Computed values

r2SCAN run on (10-10) Ca9Ge3N2 surface (P-3m1), outermost layer a half-occupied layer of CaGe, subsurface 2 Ca finished: outward displacement of the outermost Ca atoms relative to the slab centre = -0.30 Å, outward displacement of the outermost Ge atoms relative to the slab centre = -0.37 Å
r2SCAN with HSE06 band edges run on zircon-type VLuO4 (I4_1/amd), Zr dopant on a Lu site, at the chemical potential limit most favorable to the defect (remark: further charges may be stable) finished: E_f(q = +1, E_F = E_VBM) = -3.22 eV, E_f(q = 0, E_F = E_VBM) = 0.44 eV
HSE06 run on rock salt KCl, migration of the K vacancy, q=-1 finished: migration energy for a single jump over the shortest distance (4.45 Å) = 0.65 eV
r2SCAN run on (10-10) NiSc6Te2 surface (P-62m), outermost layer Sc, subsurface Te finished: isotropic part of the surface stress tensor (positive for tension) = -0.4 N/m